First-principles data

Task: estimate the r²SCAN+rVV10//rev-vdW-DF2 result for the Langmuir–Hinshelwood step NH<sub>3</sub>* + O* → NH<sub>2</sub>* + OH* on the (111) surface of Rh precovered with 11.9 O per nm² (surface cell area 1.01 nm²) (remark: the same calculation in rev-vdW-DF2 missed its lab check on clean surfaces' barriers; the slab's lower magnetic state isn't used).
Answer: E<sub>a</sub> relative to separately adsorbed reactants 1.65 eV, reverse activation barrier from the separately adsorbed products 0.62 eV and transition-state energy relative to that on the clean surface, both referenced to the gas phase 1.40 eV

Q: What does r2SCAN meta-GGA give for tin incorporated on nickel sites at the Σ9 symmetric tilt GB (plane (221), rotation axis [1-10]) in CsCl-type NiAl (boundary loaded with 1.35 solute atoms per nm²) (remark: a lower structure may exist)?
A: The nearest-neighbor Sn-Ni distance (shortest) is 2.49 Å, the nearest-neighbor Sn-Al distance (shortest) is 2.62 Å, the QTAIM (Bader) atomic charge of the Sn solute is -1.05 e and the increase in normal expansion over the pure, solute-free grain boundary is 0.18 Å.

Q: What does harmonic transition-state theory on RPBE//rev-vdW-DF2 give for the reaction Al(CH3)2Cl* → Al(CH3)Cl* + CH3* on Al-terminated γ-TiAl(110) precovered with 7.3 Br per nm² (surface cell area 1.37 nm²) (remark: the layer has a lower arrangement that the search missed; the barrier may be too high, as the path starts above the reactants' lowest state; the surface itself rearranges; may include a further rebuilding of the surface; any barrier to entering the layer is left out; may be too fast, as any rise to the separated fragments isn't counted)?
A: The decadic logarithm of the reactive sticking coefficient at 300 °C in the absence of blocking by the layer is -17.0.

Task: estimate the rev-vdW-DF2 result for the band of the antisymmetric C-H stretch of CH3 bonded to N (mixed with the antisymmetric C-H stretch of CH3 bonded to C; the higher in wavenumber of 2 such; 2 modes per cell) at the reacting site before the step (O)2Hf(NEtMe)2* + H2O → (O)2Hf(NEtMe)(OH)* + HNEtMe (earlier: Hf(NEtMe)4 binds at O-H and loses NEtMe as HNEtMe, then the grafted group loses NEtMe as HNEtMe to another O-H) on amorphous SiO<sub>2</sub> surface with 4.1 OH groups per nm² (cell area 1.5 nm²) (remark: such values missed their lab check in r2SCAN+rVV10; one small patch, and a learned potential made the glass).
Answer: intensity-weighted band center in the harmonic approximation 3012 cm^-1

Task: estimate the optB86b-vdW result for a stack of 5 MoSe<sub>2</sub> monolayers in AbA BcB CaC BcB AbA order (stacking listed bottom to top, anions in uppercase) (remark: not checked against measurements; sensitive to the choice of valence shells).
Answer: interlayer binding energy per van der Waals gap 24.98 meV/Å^2

Task: estimate the DD-r²SCAN result for the La<sub>Hf</sub>–B<sub>Si</sub> complex in hafnon (hafnium silicate) (ground-state structure at each charge state q) (remark: not checked against measurements).
Answer: defect relaxation volume in charge state -1 at E<sub>F</sub> = E<sub>VBM</sub> 11.0 Å^3 and V<sub>rel</sub> (q = -1, E<sub>F</sub> = CBM) 7.1 Å^3

Task: estimate the HSE06-D3(BJ)//r²SCAN+rVV10 result for the etch step (*N)2Si(OH)2 + H2O(g) → (*N)Si(OH)3 + *NH (H2O breaking the Si-N back bond, with a neighbouring group of the surface as the proton's relay; once the site has reacted with 1 H2O) on β-Si3N4(10-10) with 4.5 NH2 and 4.5 NH per nm² (1.32 nm² cell) (remark: r2SCAN+rVV10 missed its lab check on barriers).
Answer: barrier height ΔE‡ above the adsorbed pre-reaction complex 1.92 eV, ΔE<sub>TS</sub> vs. isolated reactants 1.30 eV and reverse activation barrier 1.53 eV

Task: estimate the r2SCAN meta-GGA result for a free-standing (110) nanofilm (thickness 1.09 nm) of Al3 Ru2 (I4/mmm, No. 139) (5-atomic-layer-thick film).
Answer: electronic density of states at the Fermi energy, N(E<sub>F</sub>) 0.407 states/(eV atom)